formula, space group, case, method, remark, result
ordered WS0.25Se1.75, "P3m1, no. 156", -, PBE0@PBE, -, computed minimum direct band gap 2.214 eV
Al3As2Sb, "P3m1, no. 156", -, GGA-PBE, doubtful, low-frequency dielectric constant 13
ordered Mo0.5W0.5S2, "P21/c, no. 14", P = 5 GPa, GGA-PBEsol, -, electronic DOS in a window of about ±0.4 eV centered on the Fermi energy 0.990 states/eV per atom; maximum local spin moment 0.000 μ_B
lithium chloride, "P63/mmc, no. 194", -, RPBE+D3, -, CBM effective mass 0.49 mₑ